[r2SCAN+rVV10] TlIn₂GaCl₄ (P2/m): energy spacing of the two uppermost valence bands = 0.21 eV
[r2SCAN+rVV10] C₁₀H₁₆B₂N₂O₂ (C2/c): energy spacing of the two uppermost valence bands = 0.00 eV
[r2SCAN+rVV10] BaSr₃Te₄ (Pm3̄m): energy spacing of the two uppermost valence bands = 0.00 eV
[r2SCAN meta-GGA] RbKCdPb (Ama2): energy spacing of the two uppermost valence bands = 0.37 eV